transition-state theory on rev-vdW-DF2//r2SCAN+rVV10 run on bare Ru(0001), reaction Ru(dmpd)2 → C14H21Ru* + H* (by C-H scission; Ru(dmpd)2 = bis(2,4-dimethylpentadienyl)ruthenium), 1.01 nm² cell, gas at 10 Pa (remark: this method missed its lab check on sticking probabilities; crowded by its periodic images; the adsorbed molecule has a nearly broken bond) finished: log10(net TOF / s⁻¹) at 150 °C, without competing reactions = 4.2, log10(net TOF / s⁻¹) at 250 °C, without competing reactions = 4.1, log10(net TOF / s⁻¹) at 350 °C, without competing reactions = 4.1, log10(net TOF / s⁻¹) at 450 °C, without competing reactions = 4.1